First-principles data

the reaction Rh(acac)(cod)* → Rh(acac)* + cod* on Rh(111) precovered with 5.1 H per nm² (1.57 nm² cell, acac: acetylacetonate, cod: 1,5-cyclooctadiene) was studied in optB88-vdW//rev-vdW-DF2 (remark: the same calculation in rev-vdW-DF2 missed its lab check on clean surfaces' barriers; any barrier to entering the layer is left out; only an estimate, as no saddle converged), where its ETS relative to the gas-phase reactant equals -0.90 eV.
Within rev-vdW-DF2, the reaction SiF4* → SiF3* + F* on Ru/Si-terminated CsCl-type RuSi(110) precovered with 12.3 F per nm² (0.97 nm² cell) (remark: this method missed its lab check on clean surfaces' barriers; the layer has a lower arrangement that the search missed; the surface itself rearranges; counts from the reactant's rearranged layer; may include a further rebuilding of the surface) is found to have an ETS relative to the gas-phase reactant of 1.74 eV.